Calculated properties

Q: What does rVV10 give for NbWS3Se in P3m1?
A: The elastic modulus C33 is 60.87 GPa, the elastic modulus C44 is 8.01 GPa and the Poisson's ratio (Hill) is 0.286.

Task: estimate the r2SCAN meta-GGA result for Hf5ZrSn2Ge in Amm2 (-2.4% uniaxial strain along [010]).
Answer: volume per atom 21.0 Å³/atom

Q: What does DFT-LDA give for NbAg3 in P4/nmm (uniaxial [001] strain of -1%)?
A: The volume per atom is 16.2 Å³/atom.

Q: What does r2SCAN meta-GGA give for Pd4In3Sn3 in P2/c?
A: The E_f is -0.42 eV/atom.

Task: estimate the HSE06 hybrid DFT result for MnAu6Ag2 in C2/m ((100) plane strained biaxially by +2.4%, remaining dimensions unchanged).
Answer: net magnetization 0.52 μB/atom

Q: What does r2SCAN-L give for SrW2Se6 in C2/m?
A: The E_f is -0.69 eV/atom.

Task: estimate the optB88-vdW result for Cs2AuH5 in I4mm.
Answer: calculated minimum direct band gap 1.378 eV

Task: estimate the r2SCAN meta-GGA result for Fe2Al3 in I4/mmm.
Answer: volume per atom 12.1 Å³/atom

Task: estimate the r2SCAN+rVV10 result for Hf3PdNi2 in P4/mmm.
Answer: volume per atom 16.4 Å³/atom

Task: estimate the WC result for zinc-blende tin carbide.
Answer: calculated minimum direct band gap 0.766 eV

Task: estimate the r2SCAN meta-GGA result for Mn23C6 in Fm-3m (pressurized to 1.5 GPa) (remark: doubtful).
Answer: net magnetization 1.05 μB/atom

Task: estimate the r2SCAN meta-GGA result for Mo2WNi3AlGe2 in Pm.
Answer: volume per atom 13.4 Å³/atom

Task: estimate the DFT-LDA result for BaSrRhH5 in Imm2.
Answer: average electron effective mass 0.69 m0

Q: What does r2SCAN meta-GGA give for MnNiSn in P63/mmc?
A: The net magnetization is 1.31 μB/atom.

Q: What does r2SCAN meta-GGA give for AuCu7 in Fm-3m?
A: The incompressibility is 161 GPa.

Q: What does rev-vdW-DF2 give for SnPt3S4Se4 in P3m1?
A: The DOS within ~0.4 eV of EF is 0.197 states/eV per atom.